crystal	symmetry	theory	remark	mean electronic relative permittivity	long-wavelength refractive index (mean over directions)
RhMgTlI₆	No. 149	PBEsol	doubtful	6.882	2.623